Computed values

r2SCAN+rVV10+SOC predicts that InGa₂TeSSe (#8) has a mixing energy relative to InGa₂Te₂Se and InGa₂S₂Se in the Cm structure of 10.52 meV atom⁻¹.